Simulation summary

When TeSe2 (space group C2) (-1.6% uniaxial strain along [010]) is calculated with r2SCAN+D3(BJ) (remark: without LO-TO splitting), the top optical phonon is 200 cm-1.
We ran optB88-vdW on Zr3Ir6FeCo2 (space group C2/m) (remark: not the ground state) and found that its calculated band gap is 0.0 eV.
When ScY2AlN4 (space group P2/m) is calculated with MACE-MPA-0 (machine-learned potential), the energy of formation is -1.5 eV/atom.
When WMoPt2 (space group Cmmm) is calculated with DFT-LDA, the density of states within about 0.2 eV of the Fermi level is 0.786 states/eV per atom and the mean Fermi velocity is 3.973 10⁵ m/s.
When Sc2GeC (space group R3m) is calculated with MACE-MPA-0 (machine-learned potential), the elastic constant C44 is 53.04 GPa, the Poisson's ratio (Hill average) is 0.246, the longitudinal speed of sound in a polycrystal is 6.263 km/s, the transverse speed of sound in a polycrystal is 3.633 km/s and the elastic Debye temperature is 470.1 K.
When CdZnS2 (space group Pmc2_1) is calculated with MS2, the calculated band gap is 1.9 eV.
We ran DFT (PBEsol) on Tl3PS3 (space group R3m) and found that its hole mass (harmonic mean over directions) is 0.576 m_e, its shear modulus (Hill average) is 3.02 GPa, its Young's modulus (Hill average) is 8.73 GPa, its elastic constant C11 is 32.67 GPa and its elastic constant C12 is 23.61 GPa.
When ZrMo3Ge2 (space group I4mm) is calculated with DFT (PBEsol), the resistivity times mean free path, ρλ (along c) is 19.67 10⁻¹⁶ Ω m².
When Ti5W3 (space group Cmmm) is calculated with DFT (PBEsol) (remark: without LO-TO splitting), the top optical phonon is 279 cm-1.
When MgZn2AsClI2 (space group Pm) is calculated with DFT (PBEsol), the lowest optical phonon at the zone centre (negative if imaginary) is 29.61 cm⁻¹, the mean electronic relative permittivity is 5.386 and the long-wavelength refractive index (mean over directions) is 2.321.
When Sr2OI2 (space group Ibam) ((100) in-plane biaxial strain of +2%) is calculated with r2SCAN+D4, the lowest optical phonon at the zone centre (negative if imaginary) is 48.28 cm⁻¹, the mean electronic relative permittivity is 3.678 and the long-wavelength refractive index (mean over directions) is 1.918.
We ran DFT (r2SCAN) on potassium bifluoride (space group R-3m) and found that its static permittivity is 5.